DFT results

Na2SeI6 [R-3] by r2SCAN+rVV10 => mean electron effective mass 1.60 electron masses
CH6F6N3P [R-3m] by r2SCAN+rVV10 => mean electron effective mass 0.76 electron masses
zinc hexafluorostannate [P-31c] by r²SCAN => mean electron effective mass 0.52 electron masses
TlNpSe2F [P21/m] by r2SCAN+rVV10 => mean electron effective mass 10.00 electron masses
KZnPuO5 [C2/c] by r²SCAN => mean electron effective mass 2.60 electron masses
Cs2CuICl6 [I4/mmm] by r2SCAN+rVV10 => mean electron effective mass 0.22 electron masses
Lu3U2O10 [C2/m] by r2SCAN+U => mean electron effective mass 2.60 electron masses
KIrS2 [R-3m] by r²SCAN => mean electron effective mass 0.45 electron masses
BaSrMgTeO6 [F-43m] by r²SCAN => mean electron effective mass 0.39 electron masses
Ba2NiIrO6 [Fm-3m] by r2SCAN+U => mean electron effective mass 3.00 electron masses
Cs2AsS5 [P-1] by r2SCAN+rVV10 => mean electron effective mass 1.20 electron masses
CrPuO4(OH)2 [P-1] by r²SCAN => mean electron effective mass 2.70 electron masses